Compound & Symmetry & Case & Method & Result \\
\hline
Sn2AgTi6 & P-62m, No. 189 & - & r2SCAN+SOC & ΔH_f -0.15 eV atom⁻¹ \\
CaZn2PCl3 & Pm & - & PBEsol & electron effective mass 0.26 m_0 \\
NiCo2YB & P4/mmm, No. 123 & - & PET-OMat-S (machine-learned potential) & frequency of the lowest Γ-point optical mode (negative values denote imaginary frequencies) 73.81 cm⁻¹ \\
ordered Cd0.6Hg0.4S & R3m, No. 160 & -2% [0001] uniaxial strain & Stillinger-Weber (force field) & frequency of the lowest Γ-point optical mode (negative values denote imaginary frequencies) 40.78 cm⁻¹ \\
Pt2ScYMg & I-4m2, No. 119 & +1% biaxial strain parallel to (001) & PBEsol & frequency of the lowest Γ-point optical mode (negative values denote imaginary frequencies) 63.01 cm⁻¹ \\
InLi2CaS4 & I-42m, No. 121 & - & BEEF-vdW & average DOS within approximately ±0.2 eV of the Fermi level 0.975 states/eV per atom \\
Pt2ZrS2Te4 & P3m1, No. 156 & +2.25% biaxial strain parallel to (0001) & BEEF-vdW & V/N 26.2 A^3/atom \\
TiMoWC3 & P-6, No. 174 & - & rev-vdW-DF2 & V/N 10.5 A^3/atom \\
yttrium hypocarbide electride & R-3m, No. 166 & - & HISS & average DOS within approximately ±0.2 eV of the Fermi level 0.372 states/eV per atom; average electron speed at the Fermi level 1.965 10⁵ m/s \\
NbFeF6 & Fm-3m, No. 225 & -1% biaxial strain parallel to (001) & PBEsol & magnetization M 0.38 μ_B/atom \\
Mg2Cd3STe4 & R3m & - & r2SCAN & frequency of the lowest Γ-point optical mode (negative values denote imaginary frequencies) 22.01 cm⁻¹ \\
Si3C & P-4m2, No. 115 & +1.6% biaxial strain in (001), no Poisson relaxation & M06-SX & theoretical band gap E_g 0.00 eV \\